Simulation summary

Crystal	Symmetry	Case	Theory	Remark	Result
cubic aluminium phosphide	-	+1.6% isotropic strain within the (111) plane	MACE-MPA-0 (machine-learned potential)	-	cell volume per atom 21.1 Å3/atom
MoGeSi	Pnma	-	DFT-PBEsol	-	cell volume per atom 14.8 Å3/atom
GeSi2	Cm	-1% strain applied along the [010] axis	r²SCAN+rVV10	-	calculated band gap E_g 0.51 eV
PtAg3	Pm-3m	+2.25% isotropic strain within the (001) plane	DFT-PBE	-	cell volume per atom 17.3 Å3/atom
NbCo2	Fd-3m	-	PET-OMat-S (machine-learned potential)	-	bulk elastic modulus 202 GPa
SnBiSbS4	I-4m2	external pressure of 3 GPa	PBE+D3(BJ)	-	cell volume per atom 23.6 Å3/atom
HfZrO4	P-4m2	-2% uniaxial strain along [100]	PET-OMAD-S (machine-learned potential)	-	cell volume per atom 10.9 Å3/atom
hafnium indium carbide MAX phase	-	-	DFT-PBE	-	electronic density of states near the Fermi level (within about 0.2 eV) 0.251 states/eV per atom
HfZrTiN3	P3m1	-	PET-OMat-S (machine-learned potential)	-	min. optical phonon freq. at Γ (imag. as negative) 118.0 1/cm
Ga3SbSe3Te3	Cm	-	DFT-PBEsol	doubtful	electronic density of states near the Fermi level (within about 0.2 eV) 0.061 states/eV per atom
ordered MoS0.25Se0.25Te1.5	P3m1	+1.6% isotropic strain within the (0001) plane	rev-vdW-DF2	-	cell volume per atom 24.2 Å3/atom
PbCd4S5	I4/mmm	-	PET-MAD-S 1.6 (machine-learned potential)	-	cell volume per atom 21.5 Å3/atom